Calculated properties

crystal  space group  system  theory  remark  result
beta-Si3N4  P63/m  Ti on Si's site next to interstitial H, net spin 0 μB at charge -1 and 1 μB at charge -2  HISS  -  offset ΔQ of the potential energy curve minima for charge states -1 and -2 1.11 amu^½ Å; largest atom displacement on changing charge state, -1/-2 0.10 Å
rutile TiO2  P42/mnm  vacancy of Ti, net spin 2 μB at charge 0 and 1 μB at charge -1  HSE06  one charge is never the lowest (negative U); depends on the cell's size  offset ΔQ of the potential energy curve minima for charge states 0 and -1 5.66 amu^½ Å; largest atom displacement on changing charge state, 0/-1 0.96 Å
4H-SiC  -  H–vacancy complex (H$_\text{i}$–V$_\text{C}$), quasi-cubic C site, spin moment 1 μB in charge state 0 and 0 μB in charge state -1  r²SCAN  -  offset ΔQ of the potential energy curve minima for charge states 0 and -1 1.40 amu^½ Å; largest atom displacement on changing charge state, 0/-1 0.14 Å
α-Al$_2$O$_3$  -  H–Ga complex (H$_\text{i}$–Ga$_\text{Al}$), spin magnetic moments of 1 and 0 μB in charge states -2 and -3, respectively, metastable in charge state -3  DD-r2SCAN  the pair isn't bound at some charges  offset ΔQ of the potential energy curve minima for charge states -2 and -3 1.68 amu^½ Å; largest atom displacement on changing charge state, -2/-3 0.13 Å
zincblende ZnS  F$\bar{4}$3m, #216  S vacancy, total spin moment of 1 μB in the +1 charge state and 0 μB in the 0 charge state  DD-r2SCAN  one charge is never the lowest (negative U)  offset ΔQ of the potential energy curve minima for charge states +1 and 0 10.11 amu^½ Å; largest atom displacement on changing charge state, +1/0 0.66 Å
monoclinic HfO$_2$  -  vacancy–Al complex (V$_\text{O}$–Al$_\text{Hf}$), O site type: 4 × Hf at mean 2.20 Å, spin polarization 1 μB at q = 0 and 0 μB at q = -1, metastable minimum used for q = 0  DD-r2SCAN  -  offset ΔQ of the potential energy curve minima for charge states 0 and -1 2.79 amu^½ Å; largest atom displacement on changing charge state, 0/-1 0.11 Å
InGaZnO4  P2/m  F on O's site next to W on In's site, with its cations ordered, on the In site with 6 O neighbours at a mean 2.19 Å and the O site with 1 Ga + 3 In neighbours at a mean 2.15 Å, net spin 1 μB at charge +3 and 2 μB at charge +2  r²SCAN  the pair isn't bound at some charges  offset ΔQ of the potential energy curve minima for charge states +3 and +2 3.74 amu^½ Å; largest atom displacement on changing charge state, +3/+2 0.31 Å
α-quartz SiO$_2$  -  K–C complex (K$_\text{i}$–C$_\text{O}$), spin magnetic moments of 2 and 1 μB in charge states +1 and 0, respectively, metastable in charge state +1  HISS  -  offset ΔQ of the potential energy curve minima for charge states +1 and 0 8.43 amu^½ Å; largest atom displacement on changing charge state, +1/0 1.17 Å
2H-AlN  -  vacancy–C complex (V$_\text{Al}$–C$_\text{N}$), spin magnetic moments of 0 and 1 μB in charge states 0 and -1, respectively, metastable in charge state 0  HISS  one charge is never the lowest (negative U); the same atoms are lower as another defect; a lower electronic state was found  offset ΔQ of the potential energy curve minima for charge states 0 and -1 1.06 amu^½ Å; largest atom displacement on changing charge state, 0/-1 0.09 Å
diamond cubic Si  -  O–In complex (O$_\text{i}$–In$_\text{Si}$), total spin moment of 1 μB in the 0 charge state and 0 μB in the -1 charge state  HISS  the pair isn't bound at some charges  offset ΔQ of the potential energy curve minima for charge states 0 and -1 4.11 amu^½ Å; largest atom displacement on changing charge state, 0/-1 0.78 Å
wurtzite GaN  P63mc  P on N's site next to a vacancy of Ga, net spin 1 μB at charge 0 and 0 μB at charge -1  r²SCAN  the same atoms are lower as another defect; it has rearranged away from the named sites; one charge would lose its carrier to a band  offset ΔQ of the potential energy curve minima for charge states 0 and -1 9.51 amu^½ Å; largest atom displacement on changing charge state, 0/-1 1.11 Å
fluorite CaF$_2$  -  Na-for-Ca substitution, total spin moment of 2 μB in the +1 charge state and 1 μB in the 0 charge state  HSE06  -  offset ΔQ of the potential energy curve minima for charge states +1 and 0 4.36 amu^½ Å; largest atom displacement on changing charge state, +1/0 0.52 Å
zincblende GaAs  -  vacancy–C complex (V$_\text{As}$–C$_\text{As}$), total spin moment of 1 μB in the +1 charge state and 0 μB in the 0 charge state  HSE06  one charge is never the lowest (negative U)  offset ΔQ of the potential energy curve minima for charge states +1 and 0 9.30 amu^½ Å; largest atom displacement on changing charge state, +1/0 0.80 Å